Calculated properties

PBEsol gives KNa2As (Fm-3m) a calculated density of 2.700 g/cm³, a mean nearest-neighbour (NN) spacing of 3.173 Å, a lattice parameter along the a axis of 7.329 Å and a mean bond length between the As site and its 8 nearest neighbours of 3.173 Å.